Computed values

Crystal & System & Theory & Remark & Result \\
\hline
elementary step MoO2Br2* → MoO2Br* + Br* on H-covered Mo(110) with 10.7 preadsorbed H atoms per nm² & 1.12 nm² surface supercell & RPBE//rev-vdW-DF2 & it may split as it lands; the layer rearranges into a higher form than its reference, and a lower one may exist & activation barrier from the adsorbed reactant 0.15 eV \\
the reaction RuO4* → RuO3* + O* on Ru(10-11) & - & rev-vdW-DF2 & this method missed its lab check; it probably has a faster way to split & activation barrier from the adsorbed reactant 0.12 eV; energy of the transition state relative to the gas-phase reactant -6.08 eV \\